Relaxed structures from a DFT study of these cases, among others:
- the reaction HCl(g) → HCl(surface, split or whole) on hydroxylated α-Al2O3(1-102), with 4.1 terminal OH and 4.1 bridging OH per nm², after adsorbing 0.8 HCl per nm²
- the removal of one surface atom as H2O(g) on hydroxylated α-Al2O3(1-102), with 4.1 terminal OH and 4.1 bridging OH per nm², after adsorbing 0.8 HCl per nm²
- the reaction HCl(g) → HCl(surface, split or whole) on hydroxylated α-Al2O3(1-102), with 4.1 terminal OH and 4.1 bridging OH per nm², after adsorbing 1.6 HCl per nm²
- the removal of one surface atom as H2O(g) on hydroxylated α-Al2O3(1-102), with 4.1 terminal OH and 4.1 bridging OH per nm², after adsorbing 1.6 HCl per nm²
- the reaction HCl(g) → HCl(surface, split or whole) on hydroxylated α-Al2O3(1-102), with 4.1 terminal OH and 4.1 bridging OH per nm², after adsorbing 3.3 HCl per nm²
- the removal of one surface atom as AlCl3(g) on hydroxylated α-Al2O3(1-102), with 4.1 terminal OH and 4.1 bridging OH per nm², after adsorbing 3.3 HCl per nm²
- the removal of one surface atom as H2O(g) on hydroxylated α-Al2O3(1-102), with 4.1 terminal OH and 4.1 bridging OH per nm², after adsorbing 3.3 HCl per nm²
- the reaction HCl(g) → HCl(surface, split or whole) on hydroxylated α-Al2O3(1-102), with 4.1 terminal OH and 4.1 bridging OH per nm², after adsorbing 4.9 HCl per nm²

They can include metastable forms and reference structures, such as a clean host or a free molecule. Learned potentials proposed many of the starting structures, and made any amorphous part.

The surface at one coverage (Al60Cl6H26O100), relaxed in r2SCAN+rVV10 with the first 65 atoms held:
192
Lattice="10.7983 0 0 0.6738 11.2722 0 0 0 33" pbc="T T F"
H 9.309 0.597 2
H 5.128 2.852 2.002
H 0.938 5.106 2
H 7.551 7.364 2.001
H 3.372 9.616 2.002
O 9.184 0.006 2.743
O 5 2.26 2.744
O 0.815 4.515 2.743
O 7.428 6.771 2.744
O 3.245 9.024 2.744
H 6.199 1.309 3.363
H 2.016 3.564 3.362
H 8.631 5.818 3.363
H 4.444 8.073 3.362
H 11.059 10.328 3.363
O 6.59 0.655 4.027
O 2.406 2.909 4.026
O 9.019 5.164 4.027
O 4.834 7.418 4.027
O 0.65 9.673 4.026
O 1.939 0.255 4.116
O 8.552 2.51 4.116
O 4.368 4.764 4.116
O 10.981 7.018 4.116
O 6.796 9.273 4.116
Al 8.48 0.653 4.254
Al 4.296 2.907 4.255
Al 10.91 5.162 4.255
Al 6.725 7.416 4.255
Al 2.541 9.671 4.255
Al 1.013 1.689 4.575
Al 7.627 3.944 4.575
Al 3.443 6.198 4.575
Al 10.056 8.452 4.575
Al 5.872 10.707 4.576
O 10.252 0.896 5.113
O 4.387 1.123 5.067
O 6.068 3.15 5.114
O 0.202 3.378 5.067
O 1.883 5.405 5.114
O 6.816 5.633 5.067
O 8.497 7.659 5.114
O 2.631 7.887 5.067
O 4.312 9.914 5.114
O 9.245 10.141 5.067
Al 2.867 0.288 5.807
Al 9.481 2.543 5.807
Al 5.297 4.797 5.807
Al 1.112 7.052 5.807
Al 7.726 9.306 5.807
Al 6.195 1.466 5.877
Al 2.01 3.721 5.877
Al 8.624 5.976 5.878
Al 4.439 8.23 5.877
Al 11.053 10.484 5.877
O 7.992 1.322 6.22
O 1.82 1.793 6.235
O 3.807 3.576 6.22
O 8.433 4.047 6.235
O 10.421 5.831 6.22
O 4.249 6.301 6.235
O 6.236 8.085 6.22
O 10.862 8.556 6.235
O 2.051 10.34 6.22
O 6.678 10.811 6.236
O 10.093 2.156 7.537
O 5.906 4.402 7.539
O 1.73 6.663 7.539
O 8.335 8.917 7.537
O 4.152 11.17 7.539
O 5.492 1.717 7.556
O 1.311 3.98 7.554
O 7.918 6.231 7.555
O 3.742 8.49 7.558
O 10.349 10.745 7.554
Al 8.591 0.931 7.905
Al 1.106 2.061 7.923
Al 4.405 3.176 7.902
Al 7.714 4.311 7.925
Al 11.02 5.438 7.905
Al 3.541 6.567 7.932
Al 6.833 7.69 7.902
Al 10.146 8.818 7.924
Al 2.648 9.946 7.906
Al 5.96 11.074 7.923
O 7.098 0.095 8.635
O 1.229 0.352 8.618
O 2.916 2.351 8.63
O 7.839 2.601 8.617
O 9.523 4.607 8.619
O 3.664 4.852 8.626
O 5.348 6.854 8.628
O 10.272 7.109 8.612
O 1.156 9.116 8.618
O 6.094 9.37 8.624
Al 3.035 0.635 9.329
Al 6.355 1.759 9.334
Al 9.651 2.902 9.323
Al 2.169 4.028 9.336
Al 5.462 5.143 9.33
Al 8.784 6.275 9.327
Al 1.299 7.405 9.32
Al 4.592 8.541 9.338
Al 7.89 9.66 9.329
Al 11.207 10.796 9.325
O 4.849 0.531 9.692
O 9.448 0.979 9.694
O 0.672 2.795 9.678
O 5.271 3.208 9.694
O 7.27 5.051 9.691
O 1.078 5.475 9.692
O 3.113 7.295 9.693
O 7.702 7.737 9.691
O 9.7 9.56 9.679
O 3.504 9.993 9.704
O 2.397 0.93 11.014
O 6.924 1.331 11.041
O 8.988 3.199 10.996
O 4.795 5.379 11.032
O 9.35 5.849 11.026
O 0.623 7.695 10.978
O 5.217 8.142 11.002
O 0.992 10.358 11.013
O 2.763 3.592 11.05
O 7.229 9.933 11.063
Al 10.339 9.125 11.344
Al 5.435 0.127 11.386
Al 8.762 1.27 11.405
Al 1.282 2.355 11.351
Al 4.602 3.468 11.387
Al 7.887 4.636 11.379
Al 0.365 5.768 11.393
Al 3.738 6.867 11.406
Al 7.014 7.985 11.373
Al 2.801 10.262 11.424
O 10.622 1.554 12.128
O 0.524 4.029 12.147
O 2.236 6.046 12.117
O 8.839 8.328 12.145
O 2.929 8.551 12.149
O 9.604 10.824 12.137
O 4.716 1.782 12.197
O 6.395 3.823 12.176
O 7.177 6.321 12.188
O 4.677 10.533 12.188
Al 6.611 2.095 12.845
Al 2.275 4.358 12.788
Al 4.696 8.753 12.847
Al 8.122 9.961 12.793
Al 11.423 11.109 12.81
Al 3.175 0.847 12.888
Al 9.807 3.119 12.868
Al 5.619 5.523 12.868
Al 9.041 6.604 12.873
Al 1.441 7.621 12.85
O 10.795 6.52 13.035
O 8.37 2.015 13.054
O 4.111 4.246 13.132
O 4.599 6.948 13.057
O 11.209 9.176 13.116
O 2.38 11.046 13.076
O 6.37 0.164 13.18
O 2.178 2.435 13.174
O 8.786 4.677 13.165
O 6.58 8.78 13.164
H 5.773 0.053 13.944
H 1.561 2.299 13.919
H 4.253 3.742 13.946
H 6.762 8.19 13.918
H 10.662 9.052 13.906
H 8.223 4.572 13.952
O 8.692 9.831 14.54
O 10.359 0.091 14.641
O 6.232 2.412 14.63
O 2.006 4.721 14.601
O 4.402 9.104 14.654
H 2.067 5.67 14.884
H 4.283 10.044 14.941
Cl 10.504 3.049 15.041
H 6.25 3.351 14.954
H 1.153 4.359 14.953
H 3.643 8.571 15
H 8.676 8.938 14.978
H 9.568 0.511 15.089
Cl 3.807 0.734 15.066
Cl 6.114 5.249 15.055
Cl 8.671 7.055 15.06
Cl 1.925 7.612 15.11
H 0.335 0.311 15.173
H 8.595 10.586 15.233
H 6.798 1.861 15.264
Cl 7.957 0.761 16.332

The surface at one coverage (Al60Cl8H28O100), relaxed in r2SCAN+rVV10 with the first 65 atoms held:
196
Lattice="10.7983 0 0 0.6738 11.2722 0 0 0 33" pbc="T T F"
H 9.309 0.597 2
H 5.128 2.852 2.002
H 0.938 5.106 2
H 7.551 7.364 2.001
H 3.372 9.616 2.002
O 9.184 0.006 2.743
O 5 2.26 2.744
O 0.815 4.515 2.743
O 7.428 6.771 2.744
O 3.245 9.024 2.744
H 6.199 1.309 3.363
H 2.016 3.564 3.362
H 8.631 5.818 3.363
H 4.444 8.073 3.362
H 11.059 10.328 3.363
O 6.59 0.655 4.027
O 2.406 2.909 4.026
O 9.019 5.164 4.027
O 4.834 7.418 4.027
O 0.65 9.673 4.026
O 1.939 0.255 4.116
O 8.552 2.51 4.116
O 4.368 4.764 4.116
O 10.981 7.018 4.116
O 6.796 9.273 4.116
Al 8.48 0.653 4.254
Al 4.296 2.907 4.255
Al 10.91 5.162 4.255
Al 6.725 7.416 4.255
Al 2.541 9.671 4.255
Al 1.013 1.689 4.575
Al 7.627 3.944 4.575
Al 3.443 6.198 4.575
Al 10.056 8.452 4.575
Al 5.872 10.707 4.576
O 10.252 0.896 5.113
O 4.387 1.123 5.067
O 6.068 3.15 5.114
O 0.202 3.378 5.067
O 1.883 5.405 5.114
O 6.816 5.633 5.067
O 8.497 7.659 5.114
O 2.631 7.887 5.067
O 4.312 9.914 5.114
O 9.245 10.141 5.067
Al 2.867 0.288 5.807
Al 9.481 2.543 5.807
Al 5.297 4.797 5.807
Al 1.112 7.052 5.807
Al 7.726 9.306 5.807
Al 6.195 1.466 5.877
Al 2.01 3.721 5.877
Al 8.624 5.976 5.878
Al 4.439 8.23 5.877
Al 11.053 10.484 5.877
O 7.992 1.322 6.22
O 1.82 1.793 6.235
O 3.807 3.576 6.22
O 8.433 4.047 6.235
O 10.421 5.831 6.22
O 4.249 6.301 6.235
O 6.236 8.085 6.22
O 10.862 8.556 6.235
O 2.051 10.34 6.22
O 6.678 10.811 6.236
O 10.092 2.161 7.539
O 5.908 4.413 7.542
O 1.722 6.662 7.543
O 8.333 8.915 7.54
O 4.159 11.172 7.526
O 5.498 1.728 7.556
O 1.309 3.982 7.555
O 7.92 6.231 7.559
O 3.738 8.477 7.554
O 10.346 10.739 7.555
Al 8.594 0.926 7.908
Al 1.103 2.055 7.923
Al 4.407 3.182 7.899
Al 7.719 4.305 7.926
Al 11.021 5.437 7.9
Al 3.532 6.571 7.926
Al 6.833 7.695 7.903
Al 10.146 8.829 7.926
Al 2.647 9.937 7.907
Al 5.96 11.077 7.926
O 7.099 0.094 8.637
O 1.215 0.338 8.571
O 2.92 2.358 8.614
O 7.84 2.6 8.624
O 9.527 4.611 8.631
O 3.663 4.863 8.637
O 5.342 6.863 8.64
O 10.274 7.112 8.632
O 1.151 9.106 8.636
O 6.09 9.367 8.636
Al 3.028 0.633 9.295
Al 6.348 1.758 9.339
Al 9.673 2.893 9.324
Al 2.163 4.007 9.335
Al 5.467 5.16 9.324
Al 8.779 6.278 9.329
Al 1.281 7.405 9.333
Al 7.892 9.664 9.335
Al 4.59 8.543 9.351
Al 11.231 10.795 9.352
O 4.847 0.549 9.676
O 9.455 0.975 9.694
O 0.684 2.796 9.695
O 5.275 3.237 9.693
O 7.275 5.057 9.7
O 1.083 5.477 9.692
O 3.093 7.295 9.697
O 7.695 7.731 9.688
O 9.705 9.551 9.678
O 3.502 9.977 9.663
O 2.313 0.888 10.9
O 6.898 1.331 11.046
O 8.999 3.186 10.989
O 2.772 3.617 11.043
O 4.797 5.424 11.074
O 9.355 5.864 11.053
O 0.601 7.646 11.056
O 5.199 8.056 11.061
O 7.216 9.91 11.058
O 1.012 10.335 11.053
Al 10.321 9.139 11.347
Al 5.377 0.089 11.384
Al 8.749 1.276 11.396
Al 1.343 2.281 11.395
Al 4.593 3.542 11.356
Al 7.912 4.597 11.365
Al 0.372 5.721 11.359
Al 3.701 6.895 11.381
Al 7.014 8.013 11.368
Al 2.913 10.4 11.43
O 4.673 10.467 12.024
O 10.626 1.542 12.149
O 4.743 1.858 12.141
O 8.826 8.311 12.115
O 9.581 10.815 12.079
O 6.413 3.814 12.15
O 0.506 4.069 12.166
O 2.233 6.059 12.166
O 7.141 6.333 12.184
O 2.964 8.551 12.151
H 3.937 1.728 12.684
Al 2.271 4.316 12.805
Al 1.488 7.706 12.831
Al 4.724 8.897 12.846
Al 8.128 9.979 12.844
Al 11.339 11.098 12.834
Al 6.614 2.058 12.853
Al 9.828 3.098 12.906
Al 5.685 5.424 12.882
Al 8.901 6.622 12.86
O 8.354 2.024 13.049
O 6.302 0.156 13.137
O 2.201 2.454 13.111
O 4.136 4.271 13.149
O 8.788 4.688 13.149
O 10.76 6.497 13.126
O 11.15 9.153 13.142
O 4.628 6.95 13.224
O 6.579 8.784 13.211
O 2.321 10.93 13.175
H 2.115 0.46 13.435
H 8.231 4.58 13.947
H 10.884 5.981 13.939
H 10.523 9.03 13.889
H 5.888 0 14.017
H 1.81 2.29 13.984
H 4.199 3.746 13.988
H 4.089 6.859 14.034
H 6.814 8.21 13.969
H 3.364 9.934 14.346
O 4.225 9.488 14.493
O 8.863 9.974 14.459
O 10.162 0.111 14.576
O 6.141 2.3 14.62
O 1.964 4.722 14.594
H 9.922 10.916 14.722
H 10.147 1.026 14.932
H 5.223 2.18 15.037
H 6.416 3.172 14.99
Cl 6.273 5.141 15.005
H 2.091 5.638 14.951
Cl 8.653 7.112 14.991
Cl 2.017 7.555 15.013
Cl 10.403 3.027 15.058
H 2.38 4.051 15.224
H 8.414 9.64 15.24
Cl 3.52 2.576 15.773
Cl 6.398 10.869 16.201
Al 4.635 9.617 16.25
Cl 5.186 7.687 16.891
Cl 2.952 10.535 17.109
